r²SCAN run on Y6ZnS5 in C2/m finished: rigidity modulus = 53.8 GPa, modulus of elasticity in tension = 133 GPa, Poisson's ratio ν = 0.24, crystallographic density D_x = 4.81 g/cm^3, K = 85.4 GPa, universal elastic anisotropy (A_U) = 0.86
r²SCAN+U run on Li4FeRuO6 in C2 finished: rigidity modulus = 69.1 GPa, modulus of elasticity in tension = 171 GPa, Poisson's ratio ν = 0.24, crystallographic density D_x = 4.35 g/cm^3, K = 107 GPa, universal elastic anisotropy (A_U) = 0.75
r²SCAN run on CaY2ZrN4 in P2/m finished: rigidity modulus = 132 GPa, modulus of elasticity in tension = 315 GPa, Poisson's ratio ν = 0.20, crystallographic density D_x = 5.46 g/cm^3, K = 174 GPa, universal elastic anisotropy (A_U) = 0.01
r²SCAN+U run on PdCr2O6 in Pnnm finished: rigidity modulus = 87.4 GPa, modulus of elasticity in tension = 224 GPa, Poisson's ratio ν = 0.28, crystallographic density D_x = 5.50 g/cm^3, K = 158 GPa, universal elastic anisotropy (A_U) = 0.88
r²SCAN+U run on Ni2InGeO6 in P1 finished: rigidity modulus = 85.6 GPa, modulus of elasticity in tension = 225 GPa, Poisson's ratio ν = 0.31, crystallographic density D_x = 6.53 g/cm^3, K = 199 GPa, universal elastic anisotropy (A_U) = 0.22
r²SCAN+rVV10 run on SbI3Br2Cl6 in P-1 finished: rigidity modulus = 5.8 GPa, modulus of elasticity in tension = 14.9 GPa, Poisson's ratio ν = 0.27, crystallographic density D_x = 3.70 g/cm^3, K = 9.5 GPa, universal elastic anisotropy (A_U) = 2.5
r²SCAN+U run on CaY3Mn4O12 in Pm finished: rigidity modulus = 71.2 GPa, modulus of elasticity in tension = 189 GPa, Poisson's ratio ν = 0.32, crystallographic density D_x = 5.39 g/cm^3, K = 179 GPa, universal elastic anisotropy (A_U) = 0.51
r²SCAN run on Ta3Cr8Ga in P3m1 finished: rigidity modulus = 90.9 GPa, modulus of elasticity in tension = 242 GPa, Poisson's ratio ν = 0.33, crystallographic density D_x = 10.6 g/cm^3, K = 244 GPa, universal elastic anisotropy (A_U) = 0.11
r²SCAN run on Cu5AgZn2 in Amm2 finished: rigidity modulus = 42.9 GPa, modulus of elasticity in tension = 117 GPa, Poisson's ratio ν = 0.36, crystallographic density D_x = 9.10 g/cm^3, K = 139 GPa, universal elastic anisotropy (A_U) = 0.42
r²SCAN run on NbPt3Zn2 in P4/mmm finished: rigidity modulus = 85.6 GPa, modulus of elasticity in tension = 226 GPa, Poisson's ratio ν = 0.32, crystallographic density D_x = 15.1 g/cm^3, K = 209 GPa, universal elastic anisotropy (A_U) = 0.66
r²SCAN run on LaPdGaN in P4/nmm finished: rigidity modulus = 50.9 GPa, modulus of elasticity in tension = 134 GPa, Poisson's ratio ν = 0.32, crystallographic density D_x = 7.77 g/cm^3, K = 121 GPa, universal elastic anisotropy (A_U) = 0.69
r²SCAN run on TiTa3V8 in P3m1 finished: rigidity modulus = 35.3 GPa, modulus of elasticity in tension = 99.9 GPa, Poisson's ratio ν = 0.42, crystallographic density D_x = 9.31 g/cm^3, K = 196 GPa, universal elastic anisotropy (A_U) = 0.28
r²SCAN run on Ti4GeC2P in P-6m2 finished: rigidity modulus = 124 GPa, modulus of elasticity in tension = 301 GPa, Poisson's ratio ν = 0.22, crystallographic density D_x = 5.11 g/cm^3, K = 177 GPa, universal elastic anisotropy (A_U) = 0.09
r²SCAN run on Dy2MoO6 in C2/c finished: rigidity modulus = 59.0 GPa, modulus of elasticity in tension = 154 GPa, Poisson's ratio ν = 0.30, crystallographic density D_x = 7.53 g/cm^3, K = 129 GPa, universal elastic anisotropy (A_U) = 0.51
r²SCAN run on Y2CoS in Cmcm finished: rigidity modulus = 48.8 GPa, modulus of elasticity in tension = 122 GPa, Poisson's ratio ν = 0.25, crystallographic density D_x = 5.22 g/cm^3, K = 80.5 GPa, universal elastic anisotropy (A_U) = 0.30
r²SCAN run on HfZr2Rh in Cmcm finished: rigidity modulus = 38.0 GPa, modulus of elasticity in tension = 102 GPa, Poisson's ratio ν = 0.35, crystallographic density D_x = 9.36 g/cm^3, K = 112 GPa, universal elastic anisotropy (A_U) = 0.41